Computed values

We ran optB88-vdW//r2SCAN+rVV10 on the reaction O-H* + MoF6 → O-MoF5* + HF at a full inhibitor layer of trimethoxy(propyl)silane (bound by Si(nPr)(OMe)3 + H* → SiC5H13O2* + CH4O; 2.8 per nm²), less one molecule per cell, on amorphous SiO₂ surface with an OH density of 4.1 nm⁻² (supercell area of 1.45 nm²) (remark: not checked against measurements; one patch of a glass that a learned potential made; the slab has a lower form) and found that its transition-state energy (relative to the separated reactants) is 0.44 eV, its activation barrier (from the adsorbed state) is 1.13 eV, its reaction energy (from the separated reactants to the adsorbed products) is -0.21 eV and its reaction energy (from the separated reactants to the separated products) is -0.28 eV.

We ran optB88-vdW//r2SCAN+rVV10 on the reaction N-H* + HfCp(NMe2)3 → N-Hf(C5H5)(NMe2)2* + HNMe2 (HfCp(NMe2)3 = (cyclopentadienyl)tris(dimethylamido)hafnium) at a full inhibitor layer of pivalic acid (bound by tBuCOOH + NH2* → C5H9O2* + NH3; 3.4 per nm²), less one molecule per cell, on non-crystalline Si₃N₄ with 4.3 surface NH₂ and 4.3 surface NH per square nanometer (supercell area of 1.16 nm²) (remark: not checked against measurements; from a constrained structure, not a true saddle; its edge-sharing tetrahedra may be unusually reactive; one patch of a glass that a learned potential made; the slab has a lower form) and found that its transition-state energy (relative to the separated reactants) is 2.84 eV, its activation barrier (from the adsorbed state) is 3.99 eV and its shift of the transition-state energy by the inhibitor (inhibited less uninhibited surface, each at its best site) is 3.45 eV.